Calculated properties

Crystal, Symmetry, System, Functional, Debye temperature (elastic) [K]
BeCd2Se3, "I-4m2, #119", -, DFT-PBEsol, 227.1
AlBN2, "P-4m2, #115", -, DFT-PBEsol, 1197
AlPtTi2, "P3m1, #156", -, DFT-PBEsol, 364.3
Ba2SeO, P4/mmm, -, DFT-PBEsol, 248.2
2H-GeSi, -, +2.4% biaxial strain parallel to (0001), DFT-PBEsol, 436.3
GeNbTa, "P3m1, #156", -, DFT-r2SCAN, 237.7
MoW2, "I4/mmm, #139", -, DFT (LDA), 398.2
D022 VNi3, I4/mmm, -, DFT-PBEsol, 541.2